compound, space group, system, method, remark, ΔE_f [eV]
Na2AgSbBr6, R3, "neutral Ag vacancy, 40-atom cell, from the pure elements", r2SCAN, -, 0.93
TlAlMo2O8, P-3m1, "point defect Ar_i[0], 36-site supercell, all Δμ = 0 relative to the elemental phases", MS2, doubtful: it includes the strain energy of another functional's geometry, 1.04
CdHg6Te7, Cm, "point defect Vac_Te[0] (site 7 of 7), 42-site supercell, all Δμ = 0 relative to the elemental phases", r2SCAN, -, 1.43
TiAgCu4, F-43m, "point defect Vac_Cu[0], 24-site supercell, all Δμ = 0 relative to the elemental phases", r2SCAN, -, 1.00
RuRhPt2Al4, P4mm, "neutral Pt vacancy (next to 8 Al, 5 Pt and 1 Ru), 32-atom cell, from the pure elements", HSE06, doubtful: it includes the strain energy of another functional's geometry, 2.14
Ba3NiSb2O9, P-3m1, "point defect Cu_i[0], 30-site supercell, all Δμ = 0 relative to the elemental phases", BEEF-vdW, doubtful: it includes the strain energy of another functional's geometry, 3.39
Sc2NiZn3, R-3m, "neutral Sc-on-Zn antisite, 24-atom cell, from the pure elements", PBEsol, -, 0.78
LaFeCoB2, I-4m2, "point defect Vac_Fe[0], 25-site supercell, all Δμ = 0 relative to the elemental phases", PBEsol, -, 3.20